compound	symmetry	case	method	remark	result	experiment
Ag7Cu	C2/m	-	DFT-PBEsol	-	cell volume per atom 16.0 Å^3/atom	-
intermetallic Mg4Pd3Cu	Cmmm	-	r2SCAN+D3(BJ)+SOC	-	near-Fermi-level density of states (DOS, window half-width ≈ 0.4 eV) 0.338 states/eV per atom	-
intermetallic MnFeAu4Ga2	P4/mmm	-	DFT (LDA)	-	elastic constant C44 61.11 GPa; maximum spin magnetic moment on a single atom 3.675 μ_B; magnetocrystalline anisotropy energy (positive for an easy axis) -0.059 meV/atom; E_MCA/V (easy axis positive) -0.626 MJ/m³; orbital magnetic moment of the most magnetic element -0.009 μ_B	-
zirconium molybdenum tungsten oxide (ZrMoWO8)	Cm	+1.5% uniaxial strain along [010], other dimensions held	DFT-PBEsol	-	energy relative to the unstrained structure 0.979 meV/atom; uniaxial tensile stress (negative in compression) 1.665 GPa	-
Ta2Nb2VN5	P-6m2	-	SCAN	doubtful: it includes the strain energy of another functional's geometry	formation energy per atom -1.25 eV per atom	-
SiSe2	I-42d	-	MGGAC	-	calculated minimum vertical band gap 3.225 eV	-
intermetallic Ti3Co4Al	P4/mmm	-	DFT (LDA)	doubtful: it includes the strain energy of another functional's geometry	formation energy per atom -0.51 eV per atom	-
hafnium silicide (Hf3Si)	Pmmn	on the lattice of Ti3Si	vdW-DF2	-	calculated band gap 0.00 eV	-
ordered Cd0.75Hg0.25Te	Amm2	-	PBE0-1/3	-	calculated band gap 2.10 eV	Cd0.75Hg0.25Te (alloy, F-43m): optical gap = 1.03 eV (film, electrodeposited, annealed at 300 C, optical absorption)
Sc2HfZr3Zn6	I4mm	+2% biaxial strain in the (001) plane, other dimensions held	DFT-r2SCAN	-	near-Fermi-level density of states (DOS, window half-width ≈ 0.4 eV) 0.666 states/eV per atom; energy relative to the unstrained structure 9.366 meV/atom; average in-plane stress (tensile positive) 3.936 GPa	-
potassium titanium telluride (KTiTe2)	R3m	on the lattice of KZrTe2	TM	-	magnetic moment 0.25 μ_B/atom	-
SrP2PtO6	R-3m	-	DFT-PBEsol	without LO-TO splitting	highest phonon wavenumber at q = 0 (without LO–TO splitting) 853 1/cm	-
hafnium tantalum tin sulfide (Hf2TaSnS8)	P3m1	-	DFT (LDA)	-	near-Fermi-level density of states (DOS, window half-width ≈ 0.4 eV) 0.209 states/eV per atom	-
tetragonal TiRh	-	-3% uniaxial strain along [001]	HSE12s	-	calculated band gap 0.00 eV	unstrained TiRh (phase not stated): band gap = 0 eV (a metal, no gap)
lanthanum lutetium aluminum oxide (LaLuAl2O6)	P-3m1	-	DFT-PBEsol	-	photon energy at which the absorption coefficient reaches 10 μm⁻¹ 4.609 eV; reflectance (589 nm) 12.53 %; index of refraction at 589 nm 2.096; absorption index k at 589 nm 0.000; index of refraction at 193 nm 2.561; absorption index k at 193 nm 0.908	-
VWB4	Pmmm	+1% uniaxial strain along [100]	PET-MAD-S 1.6 (machine-learned potential)	-	cell volume per atom 8.3 Å^3/atom	-
intermetallic TaW6Mo	P4/mmm	-	DFT-PBEsol	-	calculated band gap 0.00 eV	-
WNb3C2N2	P3m1	-	SevenNet-l3i5 (machine-learned potential)	-	K_0 288 GPa	-
intermetallic TaPt	Pm-3m	-	DFT (LDA)	-	formation energy per atom -0.29 eV per atom	-
calcium arsenide (CaAs)	P-62m	-	HSE03	-	calculated band gap 0.23 eV	-
Mo2W2PdPt7	Pmm2	-1.5% biaxial strain in the (001) plane	DFT-r2SCAN	-	near-Fermi-level density of states (DOS, window half-width ≈ 0.4 eV) 0.528 states/eV per atom; energy relative to the unstrained structure 13.12 meV/atom; average in-plane stress (tensile positive) -9.393 GPa	-
scandium zinc tin germanide (Sc6Zn6SnGe2)	C2/m	-	SevenNet-l3i5 (machine-learned potential)	-	isotropic shear modulus μ (Hill approximation) 28.63 GPa; VRH Young's modulus 77.49 GPa; Voigt-Reuss-Hill Poisson ratio ν_VRH 0.353; polycrystalline longitudinal sound velocity 4.716 km s⁻¹; transverse elastic wave velocity in the polycrystal 2.246 km s⁻¹; θ_D from the mean sound velocity 286.7 K	-
ZrNbSi2Sb2	P4mm	on the lattice of ZrNbSi2As2	DFT-PBEsol	-	K_0 217 GPa	-
beryllium zinc selenide (Be4ZnSe5)	I-4m2	-	PET-OMat-S+D3(BJ) (machine-learned potential)	-	minimum optical phonon frequency ω_min at the Γ point (imaginary modes negative) 67.05 1/cm	-
NaGeSb	P63mc	-	mTASK	-	effective mass of electrons 0.26 m₀	-
indium gallium aluminum arsenide (In4Ga2AlAs7)	C2	-1.6% biaxial strain in the (001) plane	DFT-HSE06	-	cell volume per atom 25.4 Å^3/atom	-
Mg4Sn3	Immm	-	DFT-PBEsol	-	cell volume per atom 23.1 Å^3/atom	-
lanthanum ruthenium lead silicide (LaRuPbSi)	P21/m	+2% uniaxial strain along [010], other dimensions held	r2SCAN+SOC	-	near-Fermi-level density of states (DOS, window half-width ≈ 0.2 eV) 0.383 states/eV per atom	-
RbBi2NbSe6	C2/m	-	DFT-PBEsol	-	average Rb-site bond length (7 nearest neighbors) 3.517 Å	-
calcium lanthanum gallium germanide (CaLaGaGe)	Amm2	-	DFT-PBEsol	-	cell volume per atom 25.6 Å^3/atom	-
intermetallic Pd6NiAl	P4/mmm	-	DFT-r2SCAN	-	crystal density 10.57 g/cm³; nearest-neighbor distance averaged over all atoms 2.717 Å; a-axis lattice constant 5.443 Å; c 3.840 Å; average Al-site bond length (12 nearest neighbors) 2.720 Å	-
Sr2Sc2O5	P4/mmm	-1% uniaxial strain along [100]	SevenNet-0 (machine-learned potential)	-	cell volume per atom 14.8 Å^3/atom	-